## Ti₃Mo (Immm)
GGA-PBEsol results
K_0: 138 GPa

## SnSb₂O₆ (C2/c)
GGA-PBEsol results
remark: doubtful: differences from other cells or methods may come from unequal k-meshes, smearings or other settings
K_0: 101 GPa

## Hg3SSe2 (P31m)
GGA-PBEsol results
K_0: 54 GPa

## Ti₂RuPtGa₂ (P6̄m2)
GGA-PBEsol results
K_0: 184 GPa